Simulation summary

ordered AlSb₀.₇₅As₀.₂₅ (#215), F-for-Sb substitution (FSb), an ordered alloy, with the pure elements as reservoirs by HSE06 (remark: not checked against measurements) => formation energy with the Fermi level at midgap -1.85 eV, equilibrium charge state for a mid-gap Fermi level 0.00 e, E_form at the VBM (q = +2) -2.51 eV, E_form at the VBM (q = 0) -1.85 eV, E_form at the VBM (q = -2) 0.82 eV
SiH₃SiH₂SiH₂ adsorbed on I-precovered (5.9 nm⁻²) Si-terminated Mo₃Si(110), 1.35 nm² cell by r2SCAN+rVV10//rev-vdW-DF2 (remark: the same calculation in rev-vdW-DF2 missed its lab check on clean surfaces; an adsorbate has partly split) => adsorption energy relative to that on the clean surface (positive = destabilized) 2.42 eV
clean RuO₂(110) surface, etch step *Ru + *OH + HCl(g) → *Ru-Cl + H2O(g) (HCl turning OH into H2O; once the site has reacted with 1 HCl), 1.18 nm² cell by RPBE//r2SCAN+rVV10 (remark: not checked against measurements; its electronic state is in doubt; r2SCAN+rVV10's magnetism here may be an artefact) => energy of the separated products relative to the separated reactants 0.56 eV, overall reaction energy at the most favorable site found, separated reactants to separated products -0.18 eV, energy of the adsorbed product state with respect to the separated reactants -0.88 eV
vitreous TiSi₂O₆, reaction Si-O + H2O → Si-OH + H-O of one molecule with one Si-O bond, at one 1.61 Å bond picked as typical, with the attacked Si bonded to 4 O, and the leaving O to 2 Si at an angle of 134° to the bond by PBE0-D3(BJ) on r2SCAN+rVV10 geometries (remark: the same calculation in r2SCAN+rVV10 missed its lab check on reaction energies; a learned potential made the glass; other bonds change too; the search is unsure in glasses with a metal; the attacked bond doesn't fully break; counted from a lower form of the glass) => reaction energy relative to the gas-phase molecule and the pristine glass (negative = exothermic) 0.46 eV